DFT results

Compound; Space group; System; Functional; Remark; Result; experimental value
tellurium-I(0001) surface; -; 4.0 Å slab; GGA-PBE; -; electron work function 4.06 eV; Te (P3121): work function = 4.7 eV (contact potential)
B2 W₀.₅Mo₀.₅(1 1 0) surface; -; 8.9 Å slab; GGA-PBEsol; -; electron work function 4.81 eV; -
Ti₄N₄SO; Cm; -; HSE; -; theoretical bandgap 2.78 eV; -
CuPt-ordered Ga₀.₅Al₀.₅As(11-20) surface; -; 6.1 Å slab; r²SCAN; -; EA 4.87 eV; -
Nb₂MoN₃(1 0 0) surface; Cmcm; 4.4 Å slab; r2SCAN+D3(BJ)-ATM; -; electron work function 4.02 eV; -
ZrSnTe(1 0 0) surface; P4/nmm; 10.3 Å slab; GGA-PBE; -; electron work function 4.31 eV; -
Mn₃Ir(0001) surface; P6₃/mmc; 4.0 Å slab; GGA-PBEsol; doubtful; "average nearest-neighbour interatomic distance 2.334 Å; vertical distance between the film's topmost and bottommost nuclei 1.968 Å; closest atom–atom distance 2.302 Å"; -
SnSi₅Ge₅C; Pm; -; PET-MAD-S 1.6 (machine-learned potential); -; atomic volume 20.3 Å3/atom; -
spinel ZnGa2O4; Fd-3m; neutral Ga vacancy, 28-atom cell; GGA-PBE; -; "average outward relaxation of the first-neighbor shell around the defect 0.186 Å; largest host-atom relaxation distance 0.204 Å"; -
LiMg2Ag; Fm-3m; (110) surface, 4.7 Å film; WC; -; N(E) within ~0.2 eV of E_F 0.585 states/eV per atom; -
HfIr₃; -; film with its surfaces parallel to the (111) planes, thickness ≈ 9 Å; revPBE; -; theoretical bandgap 0.00 eV; -
Sn5GeC6; P31m; -; HSE06@PBE; -; theoretical bandgap 2.05 eV; -